Compound	Symmetry	Case	Theory	Remark	Result
CuGe₂La	Cmcm	axes c < a < b	r²SCAN	-	lattice constant a 4.402 Å; lattice constant b 17.234 Å; lattice constant c 4.239 Å
periodic anatase TiO₂/ZrO₂ (001) heterostructure	-	3 and 1 cation planes in turn, stress-free, space group C2, the ideal anatase cell's axes a ≤ b	PBEsol	not checked against measurements	lattice constant a 3.835 Å; lattice constant b 3.835 Å; lattice constant c 9.826 Å; volume per formula unit 36.12 Å³; largest deviation of a cell angle from 90° 0.1 degrees